## cubic InAs in F-43m, no. 216, Bi on the As site, defect conc. 1E20/cm³, charge 0
r²SCAN + T-matrix and Boltzmann transport results
remark: this method missed its lab check; the host's gap nearly or wholly closes in this functional
mean phonon-defect scattering rate at 0.5 THz (mass perturbation only): 0.098 ns⁻¹
mean phonon-defect scattering rate at 1 THz (mass perturbation only): 4.6 ns⁻¹
mean phonon-defect scattering rate at 1.5 THz (mass perturbation only): 26 ns⁻¹
mean phonon-defect scattering rate at 2 THz (mass perturbation only): 9.7 ns⁻¹

## alpha-Al2O3, C on the Al site, -1 charge state, 1 × 10²⁰ defects per cm³, excluding phonon scattering by free carriers
HSE06 (partly with r²SCAN force constants) + T-matrix and Boltzmann transport results
remark: the same calculation in r2SCAN missed its lab check on dopants that give free carriers
mean phonon-defect scattering rate at 2 THz (mass perturbation only): 0.022 ns⁻¹
mean phonon-defect scattering rate at 3 THz (mass perturbation only): 0.11 ns⁻¹
mean phonon-defect scattering rate at 4 THz (mass perturbation only): 0.37 ns⁻¹
mean phonon-defect scattering rate at 6 THz (mass perturbation only): 2.2 ns⁻¹
mean phonon-defect scattering rate at 8 THz (mass perturbation only): 11 ns⁻¹
mean phonon-defect scattering rate at 12 THz (mass perturbation only): 18 ns⁻¹

## GaInZnO4 in R3m, no. 160, Zr on the Zn site, ordered model, q = +2, n_def = 1×10²⁰ cm⁻³, without phonon-carrier scattering
PBEsol (partly with r²SCAN force constants) + T-matrix and Boltzmann transport results
remark: the same calculation in r2SCAN missed its lab check on dopants that give free carriers; the real, disordered material conducts heat much less well
mean phonon-defect scattering rate at 1.5 THz (mass perturbation only): 0.12 ns⁻¹

## c-BN, Cu on the B site, defect charge -1, spin moment 1 μB, 1×10²⁰ defects per cm³, phonon-electron scattering not included
r²SCAN + T-matrix and Boltzmann transport results
remark: this method missed its lab check on dopants that give free carriers; leaves out scattering by the defect's spin or reorientation; rough, as its electronic state depends on the k-points; the force constants are rough
mean phonon-defect scattering rate at 3 THz (mass perturbation only): 0.49 ns⁻¹
mean phonon-defect scattering rate at 4 THz (mass perturbation only): 1.9 ns⁻¹
mean phonon-defect scattering rate at 6 THz (mass perturbation only): 20 ns⁻¹
mean phonon-defect scattering rate at 8 THz (mass perturbation only): 240 ns⁻¹
mean phonon-defect scattering rate at 12 THz (mass perturbation only): 130 ns⁻¹
mean phonon-defect scattering rate at 16 THz (mass perturbation only): 66 ns⁻¹

## zinc blende GeSi, Rh on the Si site, ordered structure, neutral charge state with 1 unpaired electron, defect concentration 1×10²⁰ cm⁻³
PBEsol (partly with r²SCAN force constants) + T-matrix and Boltzmann transport results
remark: the same calculation in r2SCAN missed its lab check; leaves out scattering by the defect's spin or reorientation; rough, as its electronic state depends on the k-points; the real, disordered material conducts heat much less well
mean phonon-defect scattering rate at 0.5 THz (mass perturbation only): 0.013 ns⁻¹
mean phonon-defect scattering rate at 1 THz (mass perturbation only): 0.26 ns⁻¹
mean phonon-defect scattering rate at 1.5 THz (mass perturbation only): 2.2 ns⁻¹
mean phonon-defect scattering rate at 2 THz (mass perturbation only): 25 ns⁻¹
mean phonon-defect scattering rate at 3 THz (mass perturbation only): 26 ns⁻¹
mean phonon-defect scattering rate at 4 THz (mass perturbation only): 19 ns⁻¹

## 4H-SiC, Ba on the C site, 4H polytype, hexagonal carbon site, q = +2, 2 unpaired spins, without phonon-carrier scattering, defect density 1e20 cm⁻³
HSE06 (partly with r²SCAN force constants) + T-matrix and Boltzmann transport results
remark: the same calculation in r2SCAN missed its lab check on dopants that give free carriers; leaves out scattering by the defect's spin or reorientation; from a small supercell, whose images affect the defect strongly
mean phonon-defect scattering rate at 2 THz (mass perturbation only): 2.0 ns⁻¹
mean phonon-defect scattering rate at 3 THz (mass perturbation only): 17 ns⁻¹
mean phonon-defect scattering rate at 4 THz (mass perturbation only): 160 ns⁻¹
mean phonon-defect scattering rate at 6 THz (mass perturbation only): 230 ns⁻¹
mean phonon-defect scattering rate at 8 THz (mass perturbation only): 73 ns⁻¹
mean phonon-defect scattering rate at 12 THz (mass perturbation only): 77 ns⁻¹